Fe<sub>2</sub>SnGe in Fm-3m / GGA-PBEsol / incompressibility 182 GPa